First-principles data

[harmonic transition-state theory on optB88-vdW//rev-vdW-DF2] reaction Ru(cymene)(tmm)* → Ru(cyclo[C(C(CH3)2)CHCHC(CH3)CHCH])(tmm)* + H* on Ru(0001) precovered with 5.0 H per nm², 1.59 nm² cell, cymene: p-cymene, tmm: trimethylenemethane (remark: the same calculation in rev-vdW-DF2 missed its lab check on clean surfaces' barriers; the search may have missed a lower arrangement of the layer; may be too fast, as any rise to the separated fragments isn't counted): log10 k_fwd (s⁻¹) at 200 °C = 11.1, log10 k_fwd (s⁻¹) at 300 °C = 11.4, log10 k_fwd (s⁻¹) at 400 °C = 11.6
[harmonic transition-state theory on r²SCAN+rVV10//rev-vdW-DF2] carbon-depositing step CH3C* → CH3* + C* on the (111) face of rhodium (remark: the same calculation in rev-vdW-DF2 missed its lab check on barriers; the slab's lower magnetic state isn't used): log10 k_fwd (s⁻¹) at 200 °C = -3.8, log10 k_fwd (s⁻¹) at 300 °C = -0.8, log10 k_fwd (s⁻¹) at 400 °C = 1.3, log10 of the reverse rate constant in s⁻¹ at 300 °C, per site at unit coverages = 4.6
[harmonic transition-state theory on rev-vdW-DF2] reaction IrCp(CO)2* + H* → Ir(CO)2* + CpH* on Ir(211) (remark: this method missed its lab check on barriers; a pose with a barely broken bond is lower; the saddle is only one stage's, and another may be higher; DFT didn't follow the whole path): log10 k_fwd (s⁻¹ per site, unit coverages) at 200 °C = 2.0, log10 k_fwd (s⁻¹ per site, unit coverages) at 300 °C = 4.0, log10 k_fwd (s⁻¹ per site, unit coverages) at 400 °C = 5.4
[harmonic transition-state theory on rev-vdW-DF2] reaction Mo(CH2CHCH2)(Cp)* → Mo(Cp)* + CH2CHCH2* on Mo(110) (remark: this method missed its lab check on barriers): log10 k_fwd (s⁻¹) at 200 °C = 6.8, log10 k_fwd (s⁻¹) at 300 °C = 8.0, log10 k_fwd (s⁻¹) at 400 °C = 8.7, log10 of the reverse rate constant in s⁻¹ at 300 °C, per site at unit coverages = 5.5
[harmonic transition-state theory on RPBE//rev-vdW-DF2] bond scission of adsorbed SiCl(CH3)3 that gives Si(CH3)3* and Cl* on copper (111) (remark: the reactant is unbound in this method, so this means little): log10 k_fwd (s⁻¹) at 200 °C = -2.6, log10 k_fwd (s⁻¹) at 300 °C = -0.1, log10 k_fwd (s⁻¹) at 400 °C = 1.7
[harmonic transition-state theory on rev-vdW-DF2] dissociation of adsorbed MoOBr into MoO* and Br* on Si-terminated Mo3Si(110) (remark: this method missed its lab check on barriers): log10 k_fwd (s⁻¹) at 200 °C = 5.9, log10 k_fwd (s⁻¹) at 300 °C = 7.1, log10 k_fwd (s⁻¹) at 400 °C = 7.9, log10 of the reverse rate constant in s⁻¹ at 300 °C, per site at unit coverages = 11.8